DFT results

Q: What does r2SCAN+rVV10 give for the reaction [C6H5N]H* + Hf(NMe2)4 → [C6H5N]Hf(NMe2)3* + HNMe2 (Hf(NMe2)4 = tetrakis(dimethylamido)hafnium) at a full inhibitor layer of aniline (bound by aniline + OH* → C6H6N* + H2O; 4.2 per nm²) on amorphous HfO₂ with 6.7 OH/nm² (supercell area of 1.19 nm²) (remark: an unconfirmed saddle; one patch of a glass that a learned potential made)?
A: The reacting H-N distance at the transition state (shorter of two) is 1.27 Å, the reacting H-N distance at the transition state (longer of two) is 1.36 Å, the reacting Hf-N distance at the transition state (shorter of two) is 2.22 Å and the reacting Hf-N distance at the transition state (longer of two) is 3.74 Å.